crystal & system & method & remark & ΔE$_{elec}$(triplet − quintet) [eV] \\
\hline
gaseous NiO(OH)⁺ & quintet, cation of: hydroxooxonickel & B2GP-PLYP-D3(BJ)//ωB97X-D3(BJ) & the triplet is spin-contaminated, so the true gap may differ much; a ground state's spin is unsure & 0.65 \\
gaseous W(NH2)2 & name: diamidotungsten & B2GP-PLYP-D3(BJ)//ωB97X-D3(BJ) & a ground state's spin is unsure & 0.03 \\
gaseous Mo(OH)2 & name: dihydroxomolybdenum & B2GP-PLYP-D3(BJ)//ωB97X-D3(BJ) & - & 0.37 \\
gaseous Ru(OMe)⁻ & quintet, anion of: methoxoruthenium & B2GP-PLYP-D3(BJ)//ωB97X-D3(BJ) & the triplet is spin-contaminated, so the true gap may differ much; a ground state's spin is unsure & 0.28 \\
gaseous RhCl2⁺ & quintet, cation of: rhodium dichloride & ωB97M-V//ωB97X-D3(BJ) & a ground state's spin is unsure & -0.05 \\
gaseous NbBr2⁻ & quintet, anion of: niobium dibromide & ωB97M-V//ωB97X-D3(BJ) & a ground state's spin is unsure & 0.07 \\
gaseous W(PF3) & name: (trifluorophosphine)tungsten & r²SCAN-D4//ωB97X-D3(BJ) & the triplet is spin-contaminated, so the true gap may differ much; a ground state's spin is unsure & 0.40 \\
gaseous WFCl2⁻ & quintet, anion of: dichlorofluorotungsten & PBE0-D3(BJ)//ωB97X-D3(BJ) & a ground state's spin is unsure & 0.25 \\